Calculated properties

Calculations on CoPt2NiSi2 (cobalt platinum nickel silicide) (space group R3m, #160) (at 20 GPa) with DFT-r2SCAN yield a lattice constant a of 3.760 Å, a lattice constant c of 18.47 Å, a density of 12.43 g/cm³, a mean distance to the nearest neighbour of 2.221 Å, a shortest distance from Co to its first shell of neighbours of 2.162 Å and a longest distance from Co to its first shell of neighbours of 2.277 Å.